Simulation summary

formula	case	method	remark	isotropic hyperfine constant A_iso of ¹¹⁵In [MHz]	weakest principal hyperfine coupling to the indium-115 nucleus [MHz]	¹¹⁵In hyperfine coupling tensor principal component (intermediate in magnitude) [MHz]	largest-magnitude principal value of the ¹¹⁵In hyperfine tensor [MHz]
underdense amorphous InGaZnO₄ of density 4.75 g/cm³	In atom (neighbours O at 2.06, 2.10, 2.13, 2.18 and 2.23 Å; H at 2.30 Å; nearest metal Ga at 2.90 Å; 2.3 Å from the defect) at interstitial H (charge 0; as H on metal; nearest metals In at 2.3 Å, In at 2.5 Å, In at 2.6 Å, Ga at 2.7 Å and In at 2.8 Å)	LAK on r2SCAN geometries	a learned potential made the glass; the structure isn't a minimum in HSE06; the isotropic part lacks core polarization; this form is never the stable one in HSE06	-205	-192	-210	-214